{"formula": "amorphous SiO2 with 4.1 OH per nm²", "case": "reaction O-H* + SiH4 → O-SiH3* + H2 (first ligand exchange), 1.45 nm² cell", "xc": "ωB97M-V//r2SCAN+rVV10", "remark": "r2SCAN+rVV10 missed its lab check on barriers; one patch of a glass that a learned potential made", "E_a from the adsorbed state [eV]": 1.82, "apparent activation energy (TS relative to the separated reactants) [eV]": 1.45, "backward barrier from the adsorbed products [eV]": 2.33, "overall reaction barrier, maximum energy rise from any state to a subsequent state, including product desorption [eV]": 1.82}